Computed values

Compound	Symmetry	System	Theory	Remark	Result
Ca2InO3F	P4/nmm, no. 129	-	vdW-DF3-opt1	-	electron effective mass 0.38 m_e
CsPbInCl6	P312, no. 149	-	MS1	doubtful	hole mass (harmonic mean over directions) 9.048 m_e
TiMoAuAl	Pmmm, no. 47	-	r²SCAN	-	volume 15.6 Å³/atom
In4Ga2Sb3As3	P3m1, no. 156	-	r²SCAN	-	formation energy -0.27 eV/atom
zinc-blende GaN	F-43m	+2% biaxial strain in the (110) plane	optB88-vdW	-	energy relative to the unstrained cell 10.87 meV/atom; mean in-plane stress, positive in tension 7.338 GPa
LaCrSi2	Cmcm, no. 63	-	SevenNet-0 (machine-learned potential)	not the ground state	shear modulus (Hill average) 33.43 GPa; Young's modulus (Hill average) 89.36 GPa; Poisson's ratio (Hill average) 0.337; longitudinal speed of sound in a polycrystal 5.022 km/s; transverse speed of sound in a polycrystal 2.493 km/s; elastic Debye temperature 311.8 K
FeNi3S4	P-43m	-	optB88-vdW	-	volume 16.7 Å³/atom
Sr2CuZn	R3m, no. 160	-	PBEsol	-	resistivity times mean free path, ρλ (mean over directions) 17.02 10⁻¹⁶ Ω m²; resistivity times mean free path, ρλ (in the basal plane) 16.09 10⁻¹⁶ Ω m²; resistivity times mean free path, ρλ (along c) 19.25 10⁻¹⁶ Ω m²; Poisson's ratio (Hill average) 0.316; longitudinal speed of sound in a polycrystal 2.964 km/s; transverse speed of sound in a polycrystal 1.537 km/s